{"compound": "thermal ALD of IrSi on Si-terminated IrSi(011) (axes b < a < c) from Ir(EtCp)(cod), then SiHCl3, then H2", "system": "doses: 10 Pa for 2 s then 100 Pa for 10 s then 100 Pa for 10 s, with 5 s purges, cod: 1,5-cyclooctadiene", "method": "a mean-field microkinetic model on RPBE//rev-vdW-DF2 (worse than guessing on published processes)", "remark": "this model missed its lab check; growth from the precursor alone may be false; the model has no sink for the precursor's carbon, so any that stays limits growth; some by-products' volatility is assumed; no growth of IrSi; that may be false, as this functional puts deposition too far uphill", "net Ir growth per cycle (300 °C) [atoms/nm²]": 0.00, "net Si growth per cycle (300 °C) [atoms/nm²]": 0.0090}